compound & symmetry & functional & Debye temperature from elastic wave velocities [K] \\
\hline
CuAl3 & Pm-3m & MACE-MPA-0 (machine-learned potential) & 321.9 \\